{"formula": "Ag4ZnIn2", "sg": "C2/m", "xc": "PBEsol", "atomic volume [Å^3/atom]": 18.7}